Simulation summary

Formula, Case, Method, WBI of the Si–H bond to the leaving group, Intrinsic atomic orbital partial charge on the central silicon atom [e], IAO-derived partial atomic charge on the H being displaced [e], Wiberg bond index (WBI) for the incipient Si–O bond
first transition state in the aqueous oxidation of the Si-H bond of SiH2(OH)-H by peracetic acid, "3 further explicit waters, etchant at 1 mol/L, multistep oxidation; at this point: Si-O forms and 2 H transfers", ωB97M-V/SMD//B3LYP-D4, 0.87, 1.00, -0.21, 0.37